Task: estimate the r²SCAN result for Al3BAs4O16 (I-4, No. 82).
Answer: volume 14.7 Å³/atom